First-principles data

With PBEsol ΔSCF on r²SCAN+rVV10 geometries, we obtain for an Al atom (bonded to 3 N, and to Ni of the surface) of intact adsorbed Al(NMe2)3 on NiAl(110) (clean surface) (at a coverage of 1.08/nm²) (remark: not checked against measurements) a core-level Al 2p3/2 binding-energy shift (relative to Al bonded to 3 N in gaseous Al(NMe2)3, after adding the adsorbate-free surface's work function) of -0.89 eV.

With r²SCAN ΔSCF on r²SCAN+rVV10 geometries, we obtain for a surface Al atom (bonded to 6 O; 2.0 Å below the adsorbate-free surface's top heavy atom) beside reacted HCl (split into Cl (on Al) and H (on O)) on amorphous Al2O3 with 7.2 OH per nm² (coverage 0.90 per nm²) (remark: its lab check passed, but had no case like this; one small patch, and a learned potential made the glass; the surface is metastable, as it has a lower form; other products may be lower) an Al 2p3/2 CLS relative to the substrate component of 0.83 eV, an initial-state component of the Al 2p3/2 binding energy shift with respect to the substrate line of 0.60 eV and a final-state relaxation term in BE(Al 2p3/2) − BE(substrate Al 2p3/2) of 0.23 eV.

Calculations on a surface Al atom (bonded to 6 Ru and 3 Al, and to F of the adsorbate; level with the adsorbate-free surface's top heavy atom) beside reacted CF2 (split into CF (on Ru) and F (on Al)) on bare RuAl(110) (coverage 1.00 per nm²) with r²SCAN ΔSCF on r²SCAN+rVV10 geometries (remark: its lab check passed, but had no case like this; other products may be lower) yield an Al 2p3/2 CLS relative to the substrate component of 1.13 eV, an initial-state component of the Al 2p3/2 binding energy shift with respect to the substrate line of 0.99 eV and a final-state relaxation term in BE(Al 2p3/2) − BE(substrate Al 2p3/2) of 0.14 eV.

With HSE06 ΔSCF on r²SCAN+rVV10 geometries, we obtain for a surface Al atom (bonded to 3 N, and to Cl of the adsorbate; level with the adsorbate-free surface's top heavy atom; Al-N 1.84 to 1.94 Å, Al-adsorbate Cl 2.24 Å; one of 2 alike) beside intact adsorbed TiCl4 on AlN(10-10) (clean surface) (at a coverage of 1.08/nm²) (remark: its lab check passed, but had no case like this; partly dissociated, with a bond stretched by over 18%) an Al 2p3/2 CLS relative to the substrate component of 1.28 eV.